DFT results

α-cristobalite SiO2(101) with a surface OCH3 density of 4.9 nm⁻², O atom (in HO2; bonded to H and O; donating an H bond to O) of reacted O2 (turned into HO2 (with H from the slab, on C)), coverage 0.61 × 10¹⁴ cm⁻² by r²SCAN on r²SCAN+rVV10 geometries (remark: other products may be lower; less sure, as electrons probably drifted into a level that the hole pulls down) => Bader charge of O with the core hole (hole charge included) -0.40 e, adsorbate's uptake of Bader electrons in response to core ionisation (overstates the charge transfer) 0.32